transition-state theory on r2SCAN+rVV10 predicts that the etch step (*Si)GeCl3 + Cl(g) → *Si• + GeCl4(g) (Cl• breaking the last Ge-Si back bond, from the Ge side; once the site has reacted with 2 Cl2; Ge in place of the reacting Si atom) on Si(100)-(2×1):Cl with one Cl on each dimer atom (simulation cell with a 1.18 nm² cross-section parallel to the surface) (remark: this method missed its lab check on barriers; a lower path may exist; includes the strain of a crowded layer; semilocal DFT tends to lower or remove radicals' barriers; without the halogen atom's spin-orbit coupling) has a log10 r (r in s⁻¹ per free site) from the gas phase at 1 Torr, 25 °C of 3.1, a log10 r (r in s⁻¹ per free site) from the gas phase at 1 Torr, 250 °C of 3.6 and a log10 r (r in s⁻¹ per free site) from the gas phase at 1 Torr, 600 °C of 3.9.